Calculated properties

crystal; space group; method; excess enthalpy over a mechanical mixture of Imm2 MgCd4Te5 and Imm2 MgCd4S5 [meV/atom]
MgCd4Te3S2; Cm, #8; BEEF-vdW; 35.61